Task: estimate the PBE0-D3(BJ) result for the gas-phase reaction PbMe2 → PbMe + Me.
Answer: Pb-C distance to the leaving ligand in the reactant 2.278 Å, total Wiberg-Mayer bond order to the leaving ligand 0.93, relaxed force constant of the bond that breaks 157 N/m, Bader charge on the leaving ligand in the reactant -0.39 e and electronic dissociation energy to unrelaxed fragments 258 kJ/mol